DFT results

monoclinic WMoO₄ (C2/m), Sb at the Mo position (Sb_Mo), 1/6 substitution by HSE06 → electronic density of states near the Fermi level (within about 0.4 eV) 0.140 states/eV per atom
SrCaAuAg, (110) film, t ≈ 8 Å, outermost Ag atoms replaced with Cu by PBEsol+D3(BJ) → vacuum work function 2.7 eV
Ca2RuAlO6 (Fm-3m) by MACE-MPA-0 (machine-learned potential) (remark: not the ground state) → formation energy from the elements -2.4 eV per atom
Zr3Se2Te4 (P-3m1), Sn substituting for Zr (next to 6 Te), 1 in 12 by r2SCAN+D3(BJ) → electronic density of states near the Fermi level (within about 0.4 eV) 0.257 states/eV per atom
monoclinic Zr₃N₂ (C2/m), Ti at the Zr position (Ti_Zr) (site 1 of 2), 1/21 substitution by r2SCAN+SOC → electronic density of states near the Fermi level (within about 0.4 eV) 0.447 states/eV per atom
(100) tetragonal LaFeSi₃ surface (I4mm), film 8.3 angstroms in thickness by HSE06 (remark: doubtful: the cells may be in different spin or electronic states, so their differences needn't come from the stated change) → vacuum work function 3.9 eV
TiTaSi (P4/nmm), (101) surface, 9.6 Å film by HSE06 → vacuum work function 3.3 eV
hexagonal La₆PtMg₂ (P6̄2m) by PET-OMat-S (machine-learned potential) → formation energy from the elements -0.3 eV per atom
monoclinic BiSe₂ (C2/m), sheet, 1-layer slab by HSE06+D3 → computed energy gap 1.8 eV
(112̄0) hexagonal VNbCSn surface (P6̄m2), film 7.9 angstroms in thickness by PBEsol → surface energy γ 2.2 J/m²
hexagonal Ca₂HfIr₃ (P6₃/mmc), neutral vacant Ca site (Va_Ca), supercell of 36 atoms by r²SCAN → average displacement of first-nearest-neighbor atoms away from the defect site -0.049 Å, maximum host-atom displacement 1.427 Å
tetragonal Rb₂MnBr₄ (I4/mmm), Cs at the Rb position (Cs_Rb), 1/8 substitution by HSE06 (remark: doubtful: it includes the strain energy of another functional's geometry) → ΔE_sub -0.1 eV